DFT results

| Formula | Symmetry | System | Method | Remark | Result |
|---|---|---|---|---|---|
| an O vacancy with added N near the interface of amorphous SiO2 on amorphous InGaZnO4 | - | 2.2 Å into the amorphous InGaZnO4 from interface 1 | HISS | one site in one model; a metastable level in HSE06; a nearby site is lower; a lower state of another sort isn't counted; includes a wider rearrangement of the stack; the same calculation in HSE06 missed its lab check | (+3/+2) charge transition level above the a-InGaZnO₄ VBM 1.58 eV |
| SiClI₂* → SiClI* + I* on the Si/Ti-terminated C54-TiSi₂(131) surface (lattice parameters a < b < c) | - | - | RPBE//rev-vdW-DF2 | not checked against measurements | reaction energy at infinite separation of the adsorbed species -1.13 eV |
| oxidation of the Si–Si bond in the silicon cluster model SiH(SiH₃)₂-SiH₃ by ClO⁻ in aqueous solution | - | 3 further explicit waters, etchant at 1 mol/L, one-step oxidation | ωB97M-V/SMD//B3LYP-D4 | this method missed its lab check | contribution of the gas-phase electronic energy to Δ‡G at T = 25 °C -56.0 kJ mol⁻¹; continuum solvation component of the Gibbs free energy barrier at 25 °C 50.1 kJ mol⁻¹; contribution of the zero-point energy change to the free energy of activation at 25 °C 6.6 kJ mol⁻¹; thermal enthalpy contribution to ΔG‡ at 25 °C 0.7 kJ mol⁻¹; entropic contribution (−TΔS‡) to the Gibbs free energy of activation at 25 °C 54.2 kJ mol⁻¹ |
| dimerized Ge(100)-(2×1) surface saturated with one H atom per dimer atom | - | reaction Ge-H* + SiMe3(NMe2) → Ge-SiMe3* + HNMe2 (SiMe3(NMe2) = (dimethylamino)trimethylsilane), 1.28 nm² cell, gas at 10 Pa | transition-state theory on HSE06-D3(BJ)//r2SCAN+rVV10 | r2SCAN+rVV10 missed its lab check on sticking probabilities | common logarithm of the net per-site reaction rate in s⁻¹ at 150 °C, competition from other reactions ignored -6.9; common logarithm of the net per-site reaction rate in s⁻¹ at 250 °C, competition from other reactions ignored -5.9; common logarithm of the net per-site reaction rate in s⁻¹ at 350 °C, competition from other reactions ignored -5.3; common logarithm of the net per-site reaction rate in s⁻¹ at 450 °C, competition from other reactions ignored -4.8 |
| Sc3NiC4 | Immm | r2SCAN structure, axes a < b < c | r2SCAN + Boltzmann transport with a constant mean free path | not checked against measurements | relative resistivity change in a transverse magnetic field (orbital effect, averaged over three axes, B times mean free path of 100 T nm) 1.4 %; relative resistivity change in a transverse magnetic field (orbital effect, averaged over three axes, B times mean free path of 1000 T nm) 55 %; orbital contribution to the longitudinal magnetoresistance at Bλ = 100 T nm, averaged over x, y and z 0.28 %; orbital contribution to the longitudinal magnetoresistance at Bλ = 1000 T nm, averaged over x, y and z 6.5 % |
| MgO | Fm3̄m | oxygen self-interstitial (Oᵢ), charge 0 | DFT (r2SCAN) | - | Bader charge of one O atom 0.0 Å from the defect center -0.85 e; Bader charge of one O atom 1.4 Å from the defect center -0.85 e; ⟨q_Bader⟩ over 3 Mg atoms at 1.9 Å from the defect centre 1.66 e; ⟨q_Bader⟩ over 3 O atoms at 2.5 Å from the defect centre -1.66 e; ⟨q_Bader⟩ over 3 Mg atoms at 2.7 Å from the defect centre 1.66 e; Bader charge of one Mg atom 2.9 Å from the defect center 1.67 e |
| the gas-phase reaction GaMe2(NEtMe) → GaMe(NEtMe) + Me | - | - | a collision-limit estimate on ωB97M(2)//PBE0-D3(BJ) | not checked against measurements | upper-bound log10 k(p→∞) at 200 °C, with k in s⁻¹ -18.1; upper-bound log10 k(p→∞) at 300 °C, with k in s⁻¹ -11.8; upper-bound log10 k(p→∞) at 400 °C, with k in s⁻¹ -7.3 |
| the sublimation Ga2(C8H18As)2(Et)4(s) → Ga2(C8H18As)2(Et)4(g) (C8H18As has SMILES CC(C)(C)[As-]C(C)(C)C) | - | molecular crystal, space group P2/c, 2 formula units per primitive cell, hypothetical packing copied from the In analogue | r2SCAN+rVV10//rev-vdW-DF2 | the same calculation in rev-vdW-DF2 missed its lab check on differences between like compounds | static sublimation energy without vibrational contributions 157.1 kJ mol⁻¹; enthalpy of sublimation at 298 K 154.2 kJ mol⁻¹ |